DFT results

Ta3NbMo2 (P4/mmm), (110) surface, 6.8 Å film by r²SCAN -> vacuum work function 4.70 eV
MoW2 (I4/mmm), (001) face, 9.4 Å thick by HSE03 -> vacuum work function 4.08 eV
Ta4Al5 (I4/mmm), (100) surface, 8.8 Å film by GGA-PBEsol -> vacuum work function 3.98 eV
Pt2Hf3Sc (Pmc21), (010) face, 8.1 Å thick by r2SCAN+SOC -> vacuum work function 3.63 eV
BiCs2F6 (P-3m1), (10-10) face, 5.6 Å thick by GGA-PBEsol -> vacuum work function 5.00 eV
Nb2Cu (I4/mcm), (100) surface, 12.5 Å film by GGA-PBEsol -> vacuum work function 3.95 eV
Al2LaBaGe2 (P-3m1), (11-20) face, 8.6 Å thick by r2SCAN+SOC -> vacuum work function 3.58 eV
Sc2PdSi2, (100) film, about 13 Å thick (on the ordered crystal's own axes), with Mg for the outermost Sc by HSE -> vacuum work function 4.14 eV